First-principles data

SrRhF6 (space group R-3m), neutral H interstitial, 24-atom cell
functional: TASK
near-Fermi-level density of states (DOS, window half-width ≈ 0.4 eV): 0.472 states/eV per atom
spin polarization around the Fermi energy: -63.02 %
net spin magnetisation per cell: 2 μ_B
maximum local spin moment: 0.701 μ_B

hexagonal B2BiHf3 (space group P63/mmc), neutral nitrogen interstitial, simulation box of 36 atoms
functional: TM
near-Fermi-level density of states (DOS, window half-width ≈ 0.4 eV): 0.387 states/eV per atom

orthorhombic AgAu4Ba2Zn3 (space group C222), substitutional strontium impurity at the barium site, sublattice concentration 1/6
functional: PBEsol
near-Fermi-level density of states (DOS, window half-width ≈ 0.4 eV): 0.418 states/eV per atom

YRh7 (space group Fm-3m), Ru substituting for Rh (next to 12 Rh), 1 in 28
functional: SOGGA
near-Fermi-level density of states (DOS, window half-width ≈ 0.4 eV): 0.971 states/eV per atom

IrRh5Pt4 (space group P4/mmm)
functional: BEEF-vdW
near-Fermi-level density of states (DOS, window half-width ≈ 0.4 eV): 1.623 states/eV per atom
Hill-averaged shear modulus G_H: 112.4 GPa
VRH-averaged elastic modulus E: 291.4 GPa
C11: 399.7 GPa
C12: 134.1 GPa
C13: 182.3 GPa

tetragonal ordered Sr0.25Ca0.75Pd (space group P4/mmm)
functional: PBEsol
near-Fermi-level density of states (DOS, window half-width ≈ 0.4 eV): 0.381 states/eV per atom

TiWMoAl (space group F-43m)
functional: SCAN
near-Fermi-level density of states (DOS, window half-width ≈ 0.4 eV): 0.873 states/eV per atom

bcc Fe (space group Im-3m), Ge substituting for Fe, 1 in 32
functional: LDA
near-Fermi-level density of states (DOS, window half-width ≈ 0.4 eV): 0.996 states/eV per atom
spin polarization around the Fermi energy: 24.52 %
net spin magnetisation per cell: 63.48 μ_B
maximum local spin moment: 2.107 μ_B

Fe2P-type Co2P, substitutional nickel impurity at the cobalt site (4-fold site), sublattice concentration 1/18
functional: r2SCAN
remark: doubtful
near-Fermi-level density of states (DOS, window half-width ≈ 0.4 eV): 0.654 states/eV per atom
spin polarization around the Fermi energy: -54.53 %
net spin magnetisation per cell: 9.532 μ_B
maximum local spin moment: 1.328 μ_B

rhombohedral HfMoN6Nb4 (space group R3), substitutional carbon impurity at the nitrogen site (site 1 of 2), doped with 16.7% carbon
functional: rSCAN
near-Fermi-level density of states (DOS, window half-width ≈ 0.4 eV): 0.278 states/eV per atom

cubic Ag7Rh (space group Fm-3m), neutral vacant silver site (next to 12 Ag), simulation box of 32 atoms
functional: WC
near-Fermi-level density of states (DOS, window half-width ≈ 0.4 eV): 0.501 states/eV per atom

orthorhombic Ca2IrSr (space group Cmcm), neutral vacant iridium site, simulation box of 24 atoms
functional: r2SCAN+SOC
near-Fermi-level density of states (DOS, window half-width ≈ 0.4 eV): 0.584 states/eV per atom

HfPtZn (space group P-62m)
functional: optB86b-vdW
near-Fermi-level density of states (DOS, window half-width ≈ 0.4 eV): 0.589 states/eV per atom

tetragonal InMoNb14 (space group P4/mmm), neutral hydrogen interstitial, simulation box of 32 atoms
functional: HSE06
near-Fermi-level density of states (DOS, window half-width ≈ 0.4 eV): 0.823 states/eV per atom

triclinic Ag2SeTe2 (space group P-1)
functional: PBEsol
near-Fermi-level density of states (DOS, window half-width ≈ 0.4 eV): 0.503 states/eV per atom

rhombohedral GeLa8S3Se4 (space group R-3m)
functional: r2SCAN-L
near-Fermi-level density of states (DOS, window half-width ≈ 0.4 eV): 0.513 states/eV per atom

B1 HfN, substitutional lithium impurity at the hafnium site, doped with 6.25% lithium
functional: HSE06
near-Fermi-level density of states (DOS, window half-width ≈ 0.4 eV): 0.241 states/eV per atom

trigonal AlCo2Si2 (space group P-3m1), substitutional molybdenum impurity at the cobalt site, doped with 16.7% molybdenum
functional: optB88-vdW
near-Fermi-level density of states (DOS, window half-width ≈ 0.4 eV): 0.520 states/eV per atom

orthorhombic Ge2Hf2Ni4Si2Zr (space group Imm2)
functional: r2SCAN
near-Fermi-level density of states (DOS, window half-width ≈ 0.4 eV): 0.358 states/eV per atom
Hill-averaged shear modulus G_H: 110.2 GPa
VRH-averaged elastic modulus E: 273.8 GPa
ΔH_mix relative to Zr3Ni4Ge2Si2 (Immm) and Hf3Ni4Ge2Si2 (Immm): 6.841 meV per atom
Poisson's ratio (Voigt–Reuss–Hill average): 0.242
polycrystalline longitudinal sound velocity: 5.897 km s⁻¹

monoclinic Ag2Al3La2 (space group C2/m)
functional: HSE06
near-Fermi-level density of states (DOS, window half-width ≈ 0.4 eV): 0.511 states/eV per atom

LaY2In6 (space group P6/mmm)
functional: r2SCAN+SOC
near-Fermi-level density of states (DOS, window half-width ≈ 0.4 eV): 0.444 states/eV per atom

2H-NbTe2, neutral vacant niobium site, simulation box of 24 atoms
functional: rVV10
near-Fermi-level density of states (DOS, window half-width ≈ 0.4 eV): 0.698 states/eV per atom

ZnNbF6 (space group P312), neutral Ar interstitial, 24-atom cell
functional: PBEsol
near-Fermi-level density of states (DOS, window half-width ≈ 0.4 eV): 0.690 states/eV per atom

Na6FeS4 (space group P63mc), Sb substituting for Fe, 1 in 4
functional: r2SCAN
remark: doubtful: the run may have ended in a false, metastable or unconverged electronic or spin state
near-Fermi-level density of states (DOS, window half-width ≈ 0.4 eV): 0.208 states/eV per atom
spin polarization around the Fermi energy: -92.64 %